DFT results

We ran DFT-r2SCAN on CrFeP4 (No. 10) and found that its energy of formation is -0.38 eV/atom.
When CsBa2I4Cl (I4/mcm) is calculated with DFT-r2SCAN, the electronic permittivity is 3.55.